Simulation summary

compound & symmetry & system & functional & remark & result \\
\hline
Ca2GaO3Br & P4/nmm & under 9 GPa & ωB97X & - & computed lowest direct bandgap 10.49 eV \\
ZnGeSe3 & R-3 & - & MS-B86bl & - & computed lowest direct bandgap 0.331 eV \\
Ga5Al3Te3Se5 & P3m1 & - & HSE06+D3(BJ) & - & computed lowest direct bandgap 1.347 eV \\
Mg2SiSe4 & Fd-3m & - & r²SCAN & - & computed lowest direct bandgap 0.581 eV \\
Ga2BPAs2 & Imm2 & +2% (001) biaxial strain & HSE & - & computed lowest direct bandgap 1.388 eV; directional harmonic mean hole mass ⟨1/m_h*⟩⁻¹ 0.201 m0; ΔE vs. the undeformed cell 7.694 meV/atom; average in-plane stress (tensile positive) 3.280 GPa \\
BaCaCu4O6 & P2_1/m & - & HSE & - & computed lowest direct bandgap 0.963 eV \\
SnCdSSe & P2/m & - & PBE0 & - & computed lowest direct bandgap 1.269 eV \\
KZnCoH6 & P312 & under 5 GPa & optB86b-vdW & - & computed lowest direct bandgap 1.742 eV \\
AuScO2 & R-3m & in the unit cell of AgScO2 & PBEsol+U & - & computed lowest direct bandgap 1.782 eV \\
Sr2CdZnO2S2 & P3m1 & - & HSEsol & - & computed lowest direct bandgap 3.128 eV \\
C4H5N3O2 & P1 & under 4.5 GPa & HSE06+D3(BJ) & - & computed lowest direct bandgap 3.173 eV \\
C48H26N20 & P-1 & under 4.5 GPa & HISS & doubtful: the gap is so narrow that the bands may be crossed or inverted & computed lowest direct bandgap 0.245 eV \\